Within rev-vdW-DF2, adsorbed Si atom on Si-precovered Mo(321), precoverage 5.4 × 10¹⁴ cm⁻² (lateral cell area: 1.11 nm²) (remark: this method missed its lab check on clean surfaces) is found to have a formation energy (against SiH4(g) and H2(g)) of -0.74 eV and a change in adsorption energy from the clean surface (positive if weaker) of 1.06 eV.
C substituting for Si close to the interface between SiO<sub>2</sub> and 4H-SiC(11-20) (2.0 Å into the amorphous SiO2 from interface 2, at a site bonded to 1 C + 3 O, Fermi level at the VBM of 4H-SiC, against graphite and Si) was studied in HISS (remark: one site in one model; includes a wider rearrangement of the stack; not converged with the cell's size; its depth differs with its charge; not checked against measurements), where its formation energy (charge -1) equals 10.45 eV.
Within HISS, O-vacancy defect near the interface of an amorphous Y<sub>2</sub>O<sub>3</sub> film on amorphous SiO<sub>2</sub> (1.3 Å into a-Y<sub>2</sub>O<sub>3</sub> from interface 1, 4 Y neighbors (E<sub>F</sub> = E<sub>VBM</sub> of a-Y<sub>2</sub>O<sub>3</sub>, μ set by O<sub>2</sub> molecules)) (remark: one site in one model; not converged with the cell's size; a lower structure may be missing; not checked against measurements) is found to have a formation energy (charge +2) of -1.97 eV.
AlHI adsorbed on Al-terminated Ni2Al3(10-11) was studied in rev-vdW-DF2 (remark: this method missed its lab check), where its formation energy (against Al(s) and HI(g)) equals -2.04 eV.
CH<sub>3</sub>C(CH)NC(CH<sub>2</sub>)NC(CH<sub>2</sub>)CH<sub>2</sub> adsorbed on the Al/Cu-terminated (001) surface of η2-CuAl, indexed with b < c < a was studied in rev-vdW-DF2 (remark: this method missed its lab check), where its formation energy (against CH4(g), NH3(g) and H2(g)) equals 7.85 eV.
Within optB88-vdW//rev-vdW-DF2, CCHCHCHC adsorbed on Ir(111) precovered with 5.8 O per nm² (1.03 nm² cell) (remark: the same calculation in rev-vdW-DF2 missed its lab check on clean surfaces; the layer rearranges into a higher form than its reference, and a lower one may exist) is found to have a formation energy (against CH4(g) and H2(g)) of 5.55 eV and a change in adsorption energy from the clean surface (positive if weaker) of 1.07 eV.
Within rev-vdW-DF2, SiH<sub>3</sub>SiHSiH<sub>3</sub> adsorbed on the Si-terminated NbSi<sub>2</sub>(10-12) surface pre-covered by 16.3 F nm⁻² (lateral cell area: 1.53 nm²) (remark: this method missed its lab check on clean surfaces; the surface itself rearranges; the layer rearranges into a lower form than its reference; the layer has a lower arrangement that the search missed; may include a further rebuilding of the surface) is found to have a formation energy (against SiH4(g) and H2(g)) of -0.35 eV.
the CH<sub>3</sub>C(C)NH adsorbate on Pt(111) was studied in rev-vdW-DF2 (remark: this method missed its lab check), where its formation energy (against CH4(g), NH3(g) and H2(g)) equals 2.92 eV.
Within optB88-vdW//rev-vdW-DF2, atomic H adsorbed on Ru(0001) precovered with 1.3 hfac per nm² (1.59 nm² cell, hfac: hexafluoroacetylacetonate) (remark: the same calculation in rev-vdW-DF2 missed its lab check on clean surfaces) is found to have a formation energy (against H2(g)) of -0.55 eV.
A neutral vacancy on the Ir sublattice in IrSi (space group Pnma) (Δμ<sub>i</sub> ≤ 0 and vacancy E<sub>f</sub> ≥ 0 as the only bounds on the rich limits, no limits from other compounds) was studied in r2SCAN (remark: not checked against measurements), where its formation energy (Ir-rich) equals 1.83 eV and its formation energy (Si-rich) equals 0.37 eV.
cyclo-[CCCHCHCHCH] on Si-terminated Mo<sub>5</sub>Si<sub>3</sub>(110) was studied in r2SCAN+rVV10//rev-vdW-DF2 (remark: the same calculation in rev-vdW-DF2 missed its lab check), where its formation energy (against CH4(g) and H2(g)) equals 6.92 eV.
interstitial O atom in the vicinity of the a-ZrO<sub>2</sub>/a-SiO<sub>2</sub> interface (d = 0.6 Å from interface 1 into a-ZrO<sub>2</sub>, bonding: 2 O (q = +2), 2 Si + 1 Zr (q = -2), E<sub>F</sub> = VBM of a-ZrO<sub>2</sub>, reference: molecular O<sub>2</sub>) was studied in HSE06 (remark: one site in one model; the defect moves or rebonds away from this site; not checked against measurements), where its formation energy (charge +1) equals -0.70 eV and its formation energy (charge 0) equals 0.87 eV.
atomic Ir adsorbed on Al/Ir-terminated IrAl(110) precovered with 3.9 I per nm² (1.02 nm² cell) was studied in r2SCAN+rVV10//rev-vdW-DF2 (remark: the same calculation in rev-vdW-DF2 missed its lab check on clean surfaces), where its formation energy (against Ir(s)) equals 1.51 eV and its change in adsorption energy from the clean surface (positive if weaker) equals -0.31 eV.
Within HSE06, aluminum substituting for zirconium near the interface of amorphous ZrO<sub>2</sub> on amorphous Al<sub>2</sub>O<sub>3</sub> (2.7 Å into the amorphous ZrO2 from interface 1, at a site bonded to 8 O, Fermi level at the VBM of amorphous ZrO2, against fcc Al and hcp Zr) (remark: one site in one model; a hybrid's energy for a metal is a doubtful reference; not checked against measurements) is found to have a formation energy (charge 0) of 4.48 eV.
HfF<sub>2</sub> adsorbed on the Hf/N-terminated HfN(100) surface was studied in r2SCAN+rVV10//rev-vdW-DF2 (remark: the same calculation in rev-vdW-DF2 missed its lab check), where its formation energy (against Hf(s), HF(g) and H2(g)) equals -4.59 eV.
Within r2SCAN+rVV10//rev-vdW-DF2, the adsorption system SiH<sub>2</sub>OC(CH<sub>3</sub>)(CHC(CH<sub>3</sub>)(O)) on rhodium (100) (remark: the same calculation in rev-vdW-DF2 missed its lab check; some starts fell apart, so it may be short-lived) is found to have a formation energy (against CH4(g), H2O(g), SiH4(g) and H2(g)) of 2.10 eV.
Within RPBE//rev-vdW-DF2, adsorbed PH on the Mo–Si-terminated t-MoSi<sub>2</sub>(110) surface (t = tetragonal) (remark: the same calculation in rev-vdW-DF2 missed its lab check) is found to have a formation energy (against PH3(g) and H2(g)) of -0.78 eV.
Ti(CH<sub>3</sub>)Cl<sub>2</sub> adsorbed on the Si/Ti-terminated Ti<sub>5</sub>Si<sub>3</sub>(0001) surface was studied in rev-vdW-DF2 (remark: this method missed its lab check; the program warned about an electronic state), where its formation energy (against Ti(s), CH4(g), HCl(g) and H2(g)) equals -4.88 eV.
CH<sub>2</sub>CH(CH<sub>2</sub>)NH* on Al-terminated NiAl(100) was studied in r2SCAN+rVV10//rev-vdW-DF2 (remark: the same calculation in rev-vdW-DF2 missed its lab check), where its formation energy (against CH4(g), NH3(g) and H2(g)) equals 0.27 eV.
a SiClCH₂CHCH₂ surface species on NiSi(010) with Ni and Si in the outermost layer (axis lengths b < a < c) was studied in rev-vdW-DF2 (remark: this method missed its lab check), where its formation energy (against CH4(g), SiH4(g), HCl(g) and H2(g)) equals -0.23 eV.
Si(CH<sub>3</sub>)<sub>2</sub>(OC(CH<sub>3</sub>)(CHC(CH<sub>3</sub>)(O)))* on Cu(111) was studied in optB88-vdW//rev-vdW-DF2 (remark: the same calculation in rev-vdW-DF2 missed its lab check), where its formation energy (against CH4(g), H2O(g), SiH4(g) and H2(g)) equals 4.17 eV.
interstitial H atom in the vicinity of the a-HfO<sub>2</sub>/a-SiO<sub>2</sub> interface (4.0 Å from interface 1 in a-HfO<sub>2</sub>, bonded to 1 O for q = +2 and to 3 Hf for q = -1, E<sub>F</sub> at the VBM of a-HfO<sub>2</sub>, relative to H<sub>2</sub> molecules) was studied in HISS (remark: one site in one model; not checked against measurements), where its formation energy (charge +1) equals -3.77 eV.
Within r2SCAN, interstitial H near the interface of Al2O3 on Si(001) (7.9 Å into the Si from interface 2, the lower (001) face of Si against Al2O3, bonded to 2 Si at charge +1, bonded to 1 Si at charge -1, Fermi level at the VBM of Si, against H2 molecules) (remark: one site in one model; not checked against measurements) is found to have a formation energy (charge 0) of 1.66 eV and a formation energy (charge -1) of 2.19 eV.
interstitial Zn near the a-SiO<sub>2</sub>/a-InGaZnO<sub>4</sub> interface (model 2) (3.9 Å into the amorphous SiO2 from interface 2, bonded to 3 O at charge +2, unbonded at charge 0, Fermi level at the VBM of amorphous InGaZnO4, against hcp Zn) was studied in r2SCAN (remark: one site in one model; not checked against measurements), where its formation energy (charge +1) equals -1.00 eV.